DFT results

compound & symmetry & theory & result \\
\hline
LaP$_3$O$_9$ & C222$_1$ & DFT-HSE06 & calculated least direct gap 7.50 eV; calculated band gap with spin-orbit coupling 7.47 eV \\
NiCr$_2$Ti$_3$(PO$_4$)$_6$ & P1 & r²SCAN+U & bulk over shear modulus 2.33; longitudinal sound speed 7.82 km/s; transverse sound speed 4.09 km/s; mean sound speed 4.57 km/s; Debye temperature 590 K; minimum lattice thermal conductivity 1.7 W/(m K) \\
CaCuV$_2$O$_7$ & P2/c & DFT-r2SCAN & electron density of states mass 6.8 m_e; effective density of conduction states at 300 K 4.5e+20 per cm³; distance to the next conduction band of its spin 0.05 eV; hole mass 43 m_e; hole density of states mass 16 m_e; effective density of valence states at 300 K 1.6e+21 per cm³ \\
RbFeZrS$_3$ & Cmcm & DFT-r2SCAN & states at the Fermi level per eV per atom of its element (Fe 3d) 1.02; states at the Fermi level per eV per atom of its element (Zr 4d) 0.17; states at the Fermi level per eV per atom of its element (S 3p) 0.045 \\